First-principles data

| Formula | Space group | Functional | Result |
|---|---|---|---|
| Mg2Ir2In | Immm | r²SCAN | electron occupation of the 5d subshell per iridium atom 8.4; normalized first moment of the occupied Ir 5d projected density of states about EF -2.26 eV; electron occupation of the 5s subshell per indium atom 1.4; normalized first moment of the occupied In 5s projected density of states about EF -6.09 eV; electron occupation of the 5p subshell per indium atom 2.5; normalized first moment of the occupied In 5p projected density of states about EF -3.43 eV |
| monoclinic ScHf2TiN4 | P2/m, No. 10 | r²SCAN | electron occupation of the 2p subshell per nitrogen atom 4.2; normalized first moment of the occupied N 2p projected density of states about EF -5.32 eV |
| trigonal K2NaRhH6 | P-3m1, No. 164 | r²SCAN | electron occupation of the 3p subshell per potassium atom 6.0; centroid of the occupied K 3p PDOS (E_VBM = 0) -12.70 eV; electron occupation of the 4d subshell per rhodium atom 8.4; centroid of the occupied Rh 4d PDOS (E_VBM = 0) -0.87 eV; electron occupation of the 1s subshell per hydrogen atom 1.3; centroid of the occupied H 1s PDOS (E_VBM = 0) -1.75 eV |
| triclinic C17H15NO4 | P-1, No. 2 | r2SCAN+rVV10 | electron occupation of the 2p subshell per carbon atom 2.7; centroid of the occupied C 2p PDOS (E_VBM = 0) -5.38 eV; electron occupation of the 1s subshell per hydrogen atom 0.7; centroid of the occupied H 1s PDOS (E_VBM = 0) -5.90 eV; electron occupation of the 2p subshell per oxygen atom 4.5; centroid of the occupied O 2p PDOS (E_VBM = 0) -4.53 eV |
| RuIrS4 | P21/c | r²SCAN | electron occupation of the 4d subshell per ruthenium atom 7.0; normalized first moment of the occupied Ru 4d projected density of states about EF -3.59 eV; electron occupation of the 5d subshell per iridium atom 7.5; normalized first moment of the occupied Ir 5d projected density of states about EF -4.58 eV; electron occupation of the 3p subshell per sulfur atom 4.2; normalized first moment of the occupied S 3p projected density of states about EF -5.82 eV |
| rhombohedral K2CeTe3O12 | R-3m, No. 166 | r²SCAN | electron occupation of the 5s subshell per tellurium atom 0.7; centroid of the occupied Te 5s PDOS (E_VBM = 0) -9.59 eV; electron occupation of the 5p subshell per tellurium atom 1.2; centroid of the occupied Te 5p PDOS (E_VBM = 0) -5.53 eV; electron occupation of the 2p subshell per oxygen atom 5.0; centroid of the occupied O 2p PDOS (E_VBM = 0) -2.18 eV |
| orthorhombic La2RhS | Cmcm, No. 63 | r2SCAN+rVV10 | electron occupation of the 3p subshell per sulfur atom 4.5; normalized first moment of the occupied S 3p projected density of states about EF -4.54 eV |
| monoclinic Rb3LuP2S8 | P2_1, No. 4 | r2SCAN+rVV10 | electron occupation of the 4p subshell per rubidium atom 6.0; centroid of the occupied Rb 4p PDOS (E_VBM = 0) -10.15 eV; electron occupation of the 5d subshell per lutetium atom 1.8; electron occupation of the 4f subshell per lutetium atom 14; centroid of the occupied Lu 4f PDOS (E_VBM = 0) -4.27 eV; electron occupation of the 3p subshell per phosphorus atom 2.8 |
| monoclinic SrLaZnRuO6 | Pc, No. 7 | r²SCAN | electron occupation of the 5d subshell per lanthanum atom 1.2; centroid of the occupied La 5d PDOS (E_VBM = 0) -3.16 eV; electron occupation of the 4f subshell per lanthanum atom 0.2; centroid of the occupied La 4f PDOS (E_VBM = 0) -2.18 eV; electron occupation of the 3d subshell per zinc atom 9.9; centroid of the occupied Zn 3d PDOS (E_VBM = 0) -4.85 eV |
| tetragonal Ce2OsRhAs2O2 | P-4m2, No. 115 | r²SCAN | electron occupation of the 4d subshell per rhodium atom 8.2; normalized first moment of the occupied Rh 4d projected density of states about EF -3.32 eV; electron occupation of the 4s subshell per arsenic atom 1.6; normalized first moment of the occupied As 4s projected density of states about EF -12.31 eV; electron occupation of the 4p subshell per arsenic atom 3.4; normalized first moment of the occupied As 4p projected density of states about EF -4.61 eV |
| orthorhombic Li7(NH)3(NH2) | Pna2_1, No. 33 | r²SCAN | electron occupation of the 2p subshell per nitrogen atom 4.7; centroid of the occupied N 2p PDOS (E_VBM = 0) -2.06 eV; electron occupation of the 1s subshell per hydrogen atom 0.4; centroid of the occupied H 1s PDOS (E_VBM = 0) -5.53 eV |
| rhombohedral Ag2Cd(CO3)2 | R-3, No. 148 | r²SCAN | electron occupation of the 2p subshell per oxygen atom 4.9; centroid of the occupied O 2p PDOS (E_VBM = 0) -4.07 eV |
| trigonal Fe2Si3 | P-3m1, No. 164 | r²SCAN | electron occupation of the 3d subshell per iron atom 7.3; normalized first moment of the occupied Fe 3d projected density of states about EF -2.01 eV; electron occupation of the 3p subshell per silicon atom 2.8; normalized first moment of the occupied Si 3p projected density of states about EF -5.03 eV |
| triclinic CsPdHCl6 | P-1, No. 2 | r2SCAN+rVV10 | electron occupation of the 5p subshell per cesium atom 6.0; centroid of the occupied Cs 5p PDOS (E_VBM = 0) -6.01 eV; electron occupation of the 4d subshell per palladium atom 8.2; centroid of the occupied Pd 4d PDOS (E_VBM = 0) -3.69 eV; electron occupation of the 1s subshell per hydrogen atom 0.5; centroid of the occupied H 1s PDOS (E_VBM = 0) -6.23 eV |
| orthorhombic CoBiSb | Pmn2_1, No. 31 | r²SCAN | electron occupation of the 3d subshell per cobalt atom 8.1; normalized first moment of the occupied Co 3d projected density of states about EF -1.47 eV; electron occupation of the 6s subshell per bismuth atom 1.8; normalized first moment of the occupied Bi 6s projected density of states about EF -10.99 eV; electron occupation of the 6p subshell per bismuth atom 3.2; normalized first moment of the occupied Bi 6p projected density of states about EF -2.98 eV |
| C8H2O3Cl2 | C2/c | r2SCAN+rVV10 | electron occupation of the 3p subshell per chlorine atom 5.0; centroid of the occupied Cl 3p PDOS (E_VBM = 0) -2.66 eV |
| trigonal Ba3Te2Se | P-3m1, No. 164 | r2SCAN+rVV10 | electron occupation of the 4p subshell per selenium atom 5.5; centroid of the occupied Se 4p PDOS (E_VBM = 0) -1.28 eV |
| orthorhombic CrNi2Pt3 | Cmmm, No. 65 | r²SCAN | electron occupation of the 3d subshell per chromium atom 4.9; normalized first moment of the occupied Cr 3d projected density of states about EF -2.24 eV; electron occupation of the 3d subshell per nickel atom 8.7; normalized first moment of the occupied Ni 3d projected density of states about EF -1.97 eV; electron occupation of the 5d subshell per platinum atom 9.0; normalized first moment of the occupied Pt 5d projected density of states about EF -3.86 eV |
| tetragonal UOCl4 | I4/m, No. 87 | r2SCAN+rVV10 | electron occupation of the 6d subshell per uranium atom 1.8; centroid of the occupied U 6d PDOS (E_VBM = 0) -2.71 eV; electron occupation of the 5f subshell per uranium atom 2.5; centroid of the occupied U 5f PDOS (E_VBM = 0) -1.60 eV; electron occupation of the 2p subshell per oxygen atom 4.3; centroid of the occupied O 2p PDOS (E_VBM = 0) -3.06 eV |
| tetragonal ordered FeCoNiGa0.5Al0.5 | P-4m2, No. 115 | r²SCAN | electron occupation of the 4s subshell per gallium atom 1.3; normalized first moment of the occupied Ga 4s projected density of states about EF -8.04 eV; electron occupation of the 4p subshell per gallium atom 2.9; normalized first moment of the occupied Ga 4p projected density of states about EF -4.31 eV; electron occupation of the 3p subshell per aluminum atom 2.8; normalized first moment of the occupied Al 3p projected density of states about EF -4.20 eV |
| Rb3NaTe2 | Ibam | r2SCAN+rVV10 | electron occupation of the 4p subshell per rubidium atom 6.0; centroid of the occupied Rb 4p PDOS (E_VBM = 0) -11.05 eV; electron occupation of the 5s subshell per tellurium atom 1.8; centroid of the occupied Te 5s PDOS (E_VBM = 0) -8.84 eV; electron occupation of the 5p subshell per tellurium atom 5.3; centroid of the occupied Te 5p PDOS (E_VBM = 0) -0.45 eV |
| Nd3CBr5 | P-1 | r2SCAN+rVV10 | electron occupation of the 5d subshell per neodymium atom 1.9; centroid of the occupied Nd 5d PDOS (E_VBM = 0) -3.81 eV; electron occupation of the 2p subshell per carbon atom 3.1; centroid of the occupied C 2p PDOS (E_VBM = 0) -4.23 eV; electron occupation of the 4p subshell per bromine atom 5.3; centroid of the occupied Br 4p PDOS (E_VBM = 0) -4.99 eV |
| rutile copper(II) fluoride | P4_2/mnm, No. 136 | r2SCAN+U | electron occupation of the 3d subshell per copper atom 9.1; centroid of the occupied Cu 3d PDOS (E_VBM = 0) -3.04 eV; electron occupation of the 2p subshell per fluorine atom 5.7; centroid of the occupied F 2p PDOS (E_VBM = 0) -3.35 eV |
| orthorhombic Fr2P2S6 | Immm, No. 71 | r2SCAN+rVV10 | electron occupation of the 3p subshell per phosphorus atom 2.8; electron occupation of the 3p subshell per sulfur atom 4.6; centroid of the occupied S 3p PDOS (E_VBM = 0) -2.05 eV |